First-principles data

Calculations on a vacancy of N next to interstitial H in beta-Si3N4 (space group P63/m) (on the N site with 3 Si neighbours at a mean 1.73 Å, net spin 1 μB at charge +1 and 0 μB at charge 0, in a metastable form at charge 0) with HSE06 (remark: one charge is never the lowest (negative U); such values missed their lab check) yield a relaxation energy in charge state +1, from the equilibrium geometry of charge state 0 of 1.35 eV, a Huang–Rhys factor on the q = +1 potential energy surface, starting from the q = 0 structure of 34, a ħω_eff, charge state q = +1, along the +1/0 configuration coordinate of 35 meV, a relaxation energy in charge state 0, from the equilibrium geometry of charge state +1 of 1.53 eV, a Huang–Rhys factor on the q = 0 potential energy surface, starting from the q = +1 structure of 30 and a ħω_eff, charge state q = 0, along the +1/0 configuration coordinate of 47 meV.
Calculations on the S_N–O_N pair in α-GaN (net spin 1 μB at charge +1 and 0 μB at charge 0) with DD-r2SCAN (remark: one charge is never the lowest (negative U); the pair isn't bound at some charges; such values missed their lab check) yield a relaxation energy in charge state +1, from the equilibrium geometry of charge state 0 of 1.32 eV.
Calculations on Fe_Hf in HfZrO4 (space group Pc) (net spin 6 μB at charge 0 and 5 μB at charge -1) with HSE06 (remark: the same atoms are lower as another defect; the spin is unsure; from an extrapolated curve; such values missed their lab check) yield a relaxation energy in charge state 0, from the equilibrium geometry of charge state -1 of 1.10 eV and a Huang–Rhys factor on the q = 0 potential energy surface, starting from the q = -1 structure of 31.
Calculations on C_O in rutile SnO2 (space group P42/mnm) (net spin 0 μB at charge +4 and 1 μB at charge +3, in a metastable form at charge +4 and +3) with DD-r2SCAN (remark: it has rearranged away from the named sites; one charge is never the lowest (negative U); the same atoms are lower as another defect; an unsure charge correction; from an extrapolated curve; such values missed their lab check) yield a relaxation energy in charge state +3, from the equilibrium geometry of charge state +4 of 1.37 eV and a Huang–Rhys factor on the q = +3 potential energy surface, starting from the q = +4 structure of 37.
With DD-r2SCAN, we obtain for the V_Ga–O_As pair in zinc-blende GaAs (space group F-43m) (net spin 1 μB at charge -1 and 0 μB at charge -2) (remark: such values missed their lab check) a relaxation energy in charge state -1, from the equilibrium geometry of charge state -2 of 0.13 eV, a Huang–Rhys factor on the q = -1 potential energy surface, starting from the q = -2 structure of 11, a ħω_eff, charge state q = -1, along the -1/-2 configuration coordinate of 11 meV, a relaxation energy in charge state -2, from the equilibrium geometry of charge state -1 of 0.22 eV, a Huang–Rhys factor on the q = -2 potential energy surface, starting from the q = -1 structure of 16 and a ħω_eff, charge state q = -2, along the -1/-2 configuration coordinate of 13 meV.
With HSE06, we obtain for Ti on Ga's site next to a vacancy of O in β-Ga2O3 (space group C2/m) (on the Ga site with 6 O neighbours at a mean 2.00 Å and the O site with 4 Ga neighbours at a mean 2.01 Å, net spin 0 μB at charge +3 and 1 μB at charge +2) (remark: one charge is never the lowest (negative U); the pair isn't bound at some charges; such values missed their lab check) a relaxation energy in charge state +3, from the equilibrium geometry of charge state +2 of 1.07 eV, a Huang–Rhys factor on the q = +3 potential energy surface, starting from the q = +2 structure of 19, a ħω_eff, charge state q = +3, along the +3/+2 configuration coordinate of 50 meV, a relaxation energy in charge state +2, from the equilibrium geometry of charge state +3 of 1.10 eV, a Huang–Rhys factor on the q = +2 potential energy surface, starting from the q = +3 structure of 20 and a ħω_eff, charge state q = +2, along the +3/+2 configuration coordinate of 49 meV.
With DD-r2SCAN, we obtain for the V_Ge–S_Ge pair in Ge-I (net spin 1 μB at charge -1 and 0 μB at charge -2) (remark: less sure for a partly filled level; depends on the cell's size; such values missed their lab check) a relaxation energy in charge state -1, from the equilibrium geometry of charge state -2 of 0.05 eV, a Huang–Rhys factor on the q = -1 potential energy surface, starting from the q = -2 structure of 3.8, a ħω_eff, charge state q = -1, along the -1/-2 configuration coordinate of 13 meV, a relaxation energy in charge state -2, from the equilibrium geometry of charge state -1 of 0.06 eV, a Huang–Rhys factor on the q = -2 potential energy surface, starting from the q = -1 structure of 4.1 and a ħω_eff, charge state q = -2, along the -1/-2 configuration coordinate of 14 meV.
With DD-r2SCAN, we obtain for Si_La in hexagonal La2O3 (space group P-3m1) (net spin 0 μB at charge +1 and 1 μB at charge 0) (remark: one charge is never the lowest (negative U); depends on the cell's size; such values missed their lab check) a relaxation energy in charge state +1, from the equilibrium geometry of charge state 0 of 1.11 eV, a Huang–Rhys factor on the q = +1 potential energy surface, starting from the q = 0 structure of 36, a ħω_eff, charge state q = +1, along the +1/0 configuration coordinate of 26 meV and a ħω_eff, charge state q = 0, along the +1/0 configuration coordinate of 26 meV.
With DD-r2SCAN, we obtain for B_N in c-BN (net spin 0 μB at charge +2 and 1 μB at charge +1) (remark: a lower electronic state was found; the spin is unsure; such values missed their lab check) a relaxation energy in charge state +2, from the equilibrium geometry of charge state +1 of 0.81 eV, a Huang–Rhys factor on the q = +2 potential energy surface, starting from the q = +1 structure of 9.2, a ħω_eff, charge state q = +2, along the +2/+1 configuration coordinate of 79 meV, a relaxation energy in charge state +1, from the equilibrium geometry of charge state +2 of 1.02 eV, a Huang–Rhys factor on the q = +1 potential energy surface, starting from the q = +2 structure of 8.8 and a ħω_eff, charge state q = +1, along the +2/+1 configuration coordinate of 110 meV.
Calculations on the V_In–Mg_In pair in bixbyite In2O3 (space group Ia-3) (on the In site with 6 O neighbours at a mean 2.18 Å and the In site with 6 O neighbours at a mean 2.19 Å, net spin 0 μB at charge -2 and 1 μB at charge -3, in a metastable form at charge -2) with DD-r2SCAN (remark: one charge is never the lowest (negative U); a lower electronic state was found; the pair isn't bound at some charges; such values missed their lab check) yield a relaxation energy in charge state -2, from the equilibrium geometry of charge state -3 of 2.76 eV.
With HSE06, we obtain for the V_O–F_O pair in sapphire (Al2O3) (net spin 1 μB at charge +2 and 0 μB at charge +1) (remark: the pair isn't bound at some charges; such values missed their lab check) a relaxation energy in charge state +2, from the equilibrium geometry of charge state +1 of 1.70 eV, a Huang–Rhys factor on the q = +2 potential energy surface, starting from the q = +1 structure of 28, a ħω_eff, charge state q = +2, along the +2/+1 configuration coordinate of 54 meV, a relaxation energy in charge state +1, from the equilibrium geometry of charge state +2 of 1.63 eV, a Huang–Rhys factor on the q = +1 potential energy surface, starting from the q = +2 structure of 27 and a ħω_eff, charge state q = +1, along the +2/+1 configuration coordinate of 53 meV.
Calculations on N on C's site in C (space group Fd-3m) (net spin 1 μB at charge 0 and 0 μB at charge -1) with HSE06 (remark: such values missed their lab check) yield a relaxation energy in charge state 0, from the equilibrium geometry of charge state -1 of 0.31 eV, a Huang–Rhys factor on the q = 0 potential energy surface, starting from the q = -1 structure of 3.5, a ħω_eff, charge state q = 0, along the 0/-1 configuration coordinate of 90 meV, a relaxation energy in charge state -1, from the equilibrium geometry of charge state 0 of 0.33 eV, a Huang–Rhys factor on the q = -1 potential energy surface, starting from the q = 0 structure of 3.7 and a ħω_eff, charge state q = -1, along the 0/-1 configuration coordinate of 90 meV.